First-principles data

With r2SCAN, we obtain for FeRh8 (I4/mmm) an average Fe Bader charge of 0.74 e and an average Rh Bader charge of -0.09 e.